Computed values

formula	symmetry	system	functional	result
CuRu₄	I4/m	+3.6% shear strain between [100] and [001]	LDA	density of states N(E) averaged over approximately EF ± 0.2 eV 1.254 states/eV per atom
InSr₄Si₃	Pmm2	-	LDA	density of states N(E) averaged over approximately EF ± 0.2 eV 0.324 states/eV per atom
Ga₂Ru₃B₂	Cmmm	-	r2SCAN+SOC	density of states N(E) averaged over approximately EF ± 0.2 eV 0.407 states/eV per atom
InAg₄Ba₂Ge₃	P4̄m2	-	PBEsol	density of states N(E) averaged over approximately EF ± 0.2 eV 0.479 states/eV per atom; G_Hill 27.81 GPa; isotropic Young's modulus in the Voigt–Reuss–Hill (VRH) scheme 72.89 GPa; second-order elastic constant C11 103.7 GPa; second-order elastic constant C12 29.79 GPa; second-order elastic constant C13 54.57 GPa
AuMo₄GeC₂	P6̄m2	-2.4% uniaxial strain along [11-20]	r2SCAN+SOC	density of states N(E) averaged over approximately EF ± 0.2 eV 0.554 states/eV per atom
GdCr2Ge2	I4/mmm	-	r2SCAN	density of states N(E) averaged over approximately EF ± 0.2 eV 0.384 states/eV per atom; DOS spin polarization near EF -17.10 %; highest spin magnetic moment among all atomic sites 6.835 μB
Re3Se2Te4	P3m1	-	rev-vdW-DF2	density of states N(E) averaged over approximately EF ± 0.2 eV 1.014 states/eV per atom
Ti₄Si₃Ge	P2/m	-	LDA	density of states N(E) averaged over approximately EF ± 0.2 eV 0.547 states/eV per atom